Simulation summary

| Formula | Symmetry | Method | Magnetic moment [μB/atom] |
|---|---|---|---|
| VTlF$_{3}$ | P6$_{3}$/mmc | r²SCAN+U | 0.00 |
| Pt$_{2}$BiKO$_{6}$ | C2/m | r²SCAN | 0.00 |